First-principles data

| compound | symmetry | case | functional | remark | result |
|---|---|---|---|---|---|
| Co2P2O7 | C2/m | spins 120° spiral | DFT-LDA | - | max. atomic spin moment ms 2.554 μB; energy relative to the state initialized with parallel spins -3.416 meV per Co atom |
| rhombohedral Bi2NaO6Sc | R3, No. 146 | - | TM | doubtful: the cell isn't fully relaxed | electron band mass 0.52 m_0 |
| cubic Cr3Ir | Pm-3n, No. 223 | +3% (001) biaxial strain | r²SCAN | - | DOS within ~0.2 eV of EF 1.514 states/eV per atom; energy relative to the unstrained structure 32.65 meV per atom; half-trace of the in-plane stress tensor (compression negative) 13.60 GPa |
| tetragonal CO2 | P42/mnm, No. 136 | at p = 0.5 GPa | HSE06+D3 | - | electron band mass 0.70 m_0 |
| trigonal C4MoNbSi2 | P3m1, No. 156 | ordered, space group P3m1, 30% unlike pairs | mBEEF | doubtful: the average over energy may be far from the value at the Fermi level itself, and can even change the other way | DOS within ~0.4 eV of EF 0.419 states/eV per atom |
| cubic GeMn7 | Fm-3m, No. 225 | - | PBEsol+DMFT | - | highest long-lived on-site d-electron moment in the paramagnetic (PM) phase 3.609 μB; largest instantaneous d-shell moment m_inst 3.747 μB |
| orthorhombic NiPd4RuSi3 | Amm2, No. 38 | - | PBEsol+DMFT | - | highest long-lived on-site d-electron moment in the paramagnetic (PM) phase 0.211 μB; largest instantaneous d-shell moment m_inst 1.448 μB; QP mass enhancement 1.143 |
| trigonal CNNb2W2 | P3m1, No. 156 | - | MACE-MPA-0 (machine-learned potential) | - | Voigt–Reuss–Hill shear modulus 92.47 GPa; Young's modulus (Voigt–Reuss–Hill average) 250.2 GPa; second-order elastic constant C11 454.3 GPa; second-order elastic constant C12 183.9 GPa; second-order elastic constant C13 210.7 GPa; second-order elastic constant C33 428.3 GPa |
| tetragonal Co5Ni4 | I4/mmm, No. 139 | [001]–[110] shear strain: +2.25% | r²SCAN | - | DOS within ~0.2 eV of EF 0.915 states/eV per atom; spin polarization near the Fermi level -71.05 %; max. atomic spin moment ms 1.886 μB |
| rhombohedral Cl6MnTi | R-3, No. 148 | - | DD-RSH-CAM | - | calculated Eg 3.78 eV |
| HfFeHg4 | F-43m | - | r²SCAN | - | average volume per atom 21.0 A^3/atom |
| tetragonal LaO4V | - | uniaxial strain ε = +2% along [100] | SOGGA | - | energy relative to the unstrained structure 2.812 meV per atom; uniaxial stress (tension positive) 3.190 GPa |
| CaAsP2 | P-1 | - | evGW0@PBEsol | - | calculated Eg 1.06 eV |
| Ti3AlN | Pm-3m | -3% biaxial strain in the (111) plane | r²SCAN | - | energy relative to the unstrained structure 17.30 meV per atom; half-trace of the in-plane stress tensor (compression negative) -7.067 GPa |
| ZrPd7Pt | Imm2 | - | r²SCAN | - | average volume per atom 15.5 A^3/atom |
| Cd6TiO8 | Fm-3m | at 4 GPa | GGA-PBEsol | doubtful: the gap is so narrow that the bands may be inverted | electron band mass 0.20 m_0 |
| monoclinic C13H11Br2N2Sb | Cm, No. 8 | at p = 4 GPa | GGA-PBEsol | without LO-TO splitting | maximum zone-center phonon frequency (no LO-TO splitting) 3118 cm^-1 |
| orthorhombic Al2NbO8V | Pmma, No. 51 | -1.2% (001) biaxial strain | HSE | - | average volume per atom 11.4 A^3/atom |
| tetragonal GaMn2NRu | P4/mmm, No. 123 | - | TPSS | - | optical reflectivity at a wavelength of 589 nm 53.71 %; n(589 nm) 3.219; extinction coefficient k at 589 nm 3.165; n(193 nm) 1.137; extinction coefficient k at 193 nm 2.212 |
| trigonal CaO6PPd | P312, No. 149 | -3.6% biaxial (0001) strain at constant perpendicular cell length | HISS | - | calculated Eg 0.00 eV |
| Mg2PbZn2Te5 | R3m | - | HSE | - | calculated Eg 1.57 eV |
| Sn4Pb2STe5 | P3m1 | - | DFT-LDA | doubtful: it includes the strain energy of another functional's geometry | heat of formation -0.36 eV atom⁻¹ |
| tetragonal Al9Mo4NiRu2 | P4mm, No. 99 | using the Ti4Ru2NiAl9 cell parameters | HSE12s | - | calculated Eg 0.00 eV |
| orthorhombic NbPd2 | Immm, No. 71 | +2.4% (001) biaxial strain | r²SCAN+SOC | - | average volume per atom 16.1 A^3/atom |
| orthorhombic Ni5PtRu4 | Amm2, No. 38 | - | r²SCAN | - | DOS within ~0.2 eV of EF 1.309 states/eV per atom |
| Na2NiCrF7 | Imma | - | GGA-PBEsol | - | max. atomic spin moment ms 2.839 μB |
| MnRh | Pm-3m | - | HSE | doubtful: it includes the strain energy of another functional's geometry | heat of formation -0.50 eV atom⁻¹ |
| InSbS4 | P-1 | - | SevenNet-l3i5 (machine-learned potential) | - | compression modulus 13 GPa |
| triclinic BiCo2Cu2In2Sb | P1, No. 1 | ordered, space group P1, 50% unlike pairs | GGA-PBEsol | - | average volume per atom 16.9 A^3/atom |
| triclinic C7H5N3S6 | P-1, No. 2 | - | r²SCAN+D3(BJ) | - | average volume per atom 13.6 A^3/atom |
| tetragonal In2RhV5 | P-4m2, No. 115 | [100]–[001] shear strain: +3% | GGA-PBEsol | - | DOS within ~0.2 eV of EF 0.761 states/eV per atom; energy relative to the unstrained structure 1.535 meV per atom; shearing stress 1.234 GPa |
| Ba2IrCuAl4 | Amm2 | +1.2% biaxial strain in the (100) plane | GGA-PBEsol | - | average volume per atom 23.4 A^3/atom |